Nb2FePtSn2 [I-42d], -3% biaxial strain in the (100) plane | DFT-PBEsol | calculated minimum direct band gap: 0.560 eV
LaZnPO [R-3m], -4.5% uniaxial deformation along [11-20] | DFT-PBEsol | calculated minimum direct band gap: 1.039 eV; vs experiment: unstrained LaZnPO (P4/nmm): band gap 1.5 eV (approximate)
GeO2 [P21/c] | DFT-HSE06 | calculated minimum direct band gap: 5.547 eV; vs experiment: GeO2 (rutile, P42/mnm): band gap 4.68 eV
strontium barium titanium nitride (SrBaTi2N4) [P4mm] | DD-RSH-CAM | calculated minimum direct band gap: 2.198 eV